First-principles data

When a neutral Pt vacancy (4-fold site) in Y2Pt3PdGe4 in P-4m2 (30-atom cell, from the pure elements) is calculated with HSE06 (remark: doubtful: it includes the strain energy of another functional's geometry), the defect formation enthalpy ΔHf is 2.2 eV. When the V_{Al}^× defect (site 4 of 5) in Al7CuNiPt3 in Amm2 (24-atom cell, μi = μi(pure element)) is calculated with WC (remark: doubtful: it includes the strain energy of another functional's geometry), the defect formation enthalpy ΔHf is 2.6 eV. When the H_{i}^× defect in TiGeO4 in Cm (36-atom cell, μi = μi(pure element)) is calculated with r2SCAN+rVV10, the defect formation enthalpy ΔHf is 0.2 eV. We ran mBEEF on a neutral Ba vacancy (13-fold site) in Ba4Ag2Ga in R-3m (28-atom cell, from the pure elements) (remark: doubtful: it includes the strain energy of another functional's geometry) and found that its defect formation enthalpy ΔHf is 1.6 eV. We ran r2SCAN+SOC on the V_{Zr}^× defect (site 4 of 4) in Nb2Zr4HfN7 in Cm (42-atom cell, μi = μi(pure element)) (remark: doubtful: it includes the strain energy of another functional's geometry) and found that its defect formation enthalpy ΔHf is 2.5 eV. When the V_{S}^× defect in AgYS2 in P-421m (32-atom cell, μi = μi(pure element)) is calculated with MACE-MPA-0+D3(BJ) (machine-learned potential), the defect formation enthalpy ΔHf is 3.3 eV. We ran optPBE-vdW on the Ar_{i}^× defect in CuPtPS2 in Cmc21 (30-atom cell, μi = μi(pure element)) (remark: doubtful: it includes the strain energy of another functional's geometry) and found that its defect formation enthalpy ΔHf is 5.7 eV. When a neutral In vacancy (site 3 of 4) in In4Al4P7As in Pm (32-atom cell, from the pure elements) is calculated with PBEsol+D3(BJ) (remark: doubtful: it includes the strain energy of another functional's geometry), the defect formation enthalpy ΔHf is 3.9 eV. When the V_{Mg}^× defect in BiMgK in P4/nmm (24-atom cell, μi = μi(pure element)) is calculated with r²SCAN, the defect formation enthalpy ΔHf is 2.3 eV. When the Pd_{Zn}^× defect (8-fold site) in Zn4PdHf in P4/mmm (24-atom cell, μi = μi(pure element)) is calculated with WC (remark: doubtful: it includes the strain energy of another functional's geometry), the defect formation enthalpy ΔHf is -0.4 eV. We ran HSE06 on the V_{Zn}^× defect (next to 4 Se) in Zn2Mg2Se3Te in Cm (32-atom cell, μi = μi(pure element)) (remark: doubtful: it includes the strain energy of another functional's geometry) and found that its defect formation enthalpy ΔHf is 4.5 eV. When the V_{O}^× defect in RbGeO6I in P312 (27-atom cell, μi = μi(pure element)) is calculated with r²SCAN (remark: doubtful), the defect formation enthalpy ΔHf is 1.6 eV. We ran r2SCAN+rVV10 on a neutral Hf vacancy (site 1 of 2) in Hf3ZrO8 in I-42m (24-atom cell, from the pure elements) (remark: doubtful: it includes the strain energy of another functional's geometry) and found that its defect formation enthalpy ΔHf is 17.3 eV. We ran PET-OMat-S (machine-learned potential) on the Sc_{Y}^× defect (site 3 of 4) in ScYN2 in Pmm2 (32-atom cell, μi = μi(pure element)) and found that its defect formation enthalpy ΔHf is -0.3 eV. We ran r2SCAN+SOC on the He_{i}^× defect in Ga2Cu2LaMg in C2/m (24-atom cell, μi = μi(pure element)) (remark: doubtful: it includes the strain energy of another functional's geometry) and found that its defect formation enthalpy ΔHf is 1.2 eV. We ran rVV10 on the Te_{S}^× defect (site 1 of 2) in Mo2S2SeTe in P-6m2 (36-atom cell, μi = μi(pure element)) and found that its defect formation enthalpy ΔHf is 1.1 eV. When a neutral P vacancy (site 4 of 6) in In8P6AsSb in Pm (32-atom cell, from the pure elements) is calculated with MACE-MPA-0+D3(BJ) (machine-learned potential), the defect formation enthalpy ΔHf is 1.9 eV. We ran SOGGA on the Ni_{Ga}^× defect in GaNiFe6N2 in Fm-3m (40-atom cell, μi = μi(pure element)) (remark: doubtful: it includes the strain energy of another functional's geometry) and found that its defect formation enthalpy ΔHf is 1.0 eV. We ran MACE-MPA-0 (machine-learned potential) on the Co_{Rh}^× defect in CoRhCaP2 in I-4m2 (25-atom cell, μi = μi(pure element)) and found that its defect formation enthalpy ΔHf is 0.2 eV. When a neutral Se vacancy in MnBi2Se4 in I41/amd (28-atom cell, from the pure elements) is calculated with HSE06 (remark: doubtful: it includes the strain energy of another functional's geometry), the defect formation enthalpy ΔHf is 1.8 eV. We ran r²SCAN on a neutral O interstitial in Sr4RuFe3O12 in P4/mmm (40-atom cell, from the pure elements) (remark: doubtful) and found that its defect formation enthalpy ΔHf is 4.6 eV. We ran MACE-MPA-0+D3(BJ) (machine-learned potential) on the V_{K}^× defect (site 2 of 3) in Sn2Zn2NaK3 in Pm (32-atom cell, μi = μi(pure element)) and found that its defect formation enthalpy ΔHf is 1.1 eV. When the V_{Se}^× defect (3-fold site) in a sheet of YHSe2 (32-atom cell, μi = μi(pure element)) is calculated with LDA (remark: doubtful: it includes the strain energy of another functional's geometry), the defect formation enthalpy ΔHf is 1.5 eV. When the Ta_{Ti}^× defect in TaTiO4 in P21/c (36-atom cell, μi = μi(pure element)) is calculated with PBEsol (remark: doubtful), the defect formation enthalpy ΔHf is 1.7 eV. When the V_{Si}^× defect (next to 1 Nb, 5 Si and 4 Ti) in NbTiHfSi6 in Cm (36-atom cell, μi = μi(pure element)) is calculated with r2SCAN-L (remark: doubtful: it includes the strain energy of another functional's geometry), the defect formation enthalpy ΔHf is 1.7 eV. We ran SevenNet-0 (machine-learned potential) on a neutral Ni-on-Pd antisite in RhPdNiAl in F-43m (32-atom cell, from the pure elements) and found that its defect formation enthalpy ΔHf is 0.2 eV. We ran MACE-MPA-0 (machine-learned potential) on a neutral In vacancy (site 1 of 2) in In2GaAl4P7 in Cm (28-atom cell, from the pure elements) and found that its defect formation enthalpy ΔHf is 2.8 eV. When the In_{Al}^× defect (site 4 of 9) in Al9InSb10 in P1 (40-atom cell, μi = μi(pure element)) is calculated with PBEsol, the defect formation enthalpy ΔHf is 0.1 eV. We ran mBEEF on the V_{Ge}^× defect (next to 1 Si and 3 Sn) in Si8Ge3Sn5 in P1 (32-atom cell, μi = μi(pure element)) (remark: doubtful: it includes the strain energy of another functional's geometry) and found that its defect formation enthalpy ΔHf is 2.2 eV. When the Ti_{Ta}^× defect (site 1 of 2) in TiTa2Si3C6 in P3m1 (36-atom cell, μi = μi(pure element)) is calculated with PET-OMat-S (machine-learned potential), the defect formation enthalpy ΔHf is -0.6 eV. When the V_{Nb}^× defect (next to 8 Nb) in Nb3Ti in Fm-3m (in the titanium-rich limit, using a cell of 32 atoms) is calculated with PBEsol (remark: doubtful), the defect formation enthalpy ΔHf is 1.8 eV. When the Ge_{Sn}^× defect (next to 3 S and 3 Se) in SnGeSSe3 in P3m1 (36-atom cell, μi = μi(pure element)) is calculated with MS-PBEl (remark: doubtful: it includes the strain energy of another functional's geometry), the defect formation enthalpy ΔHf is 0.6 eV.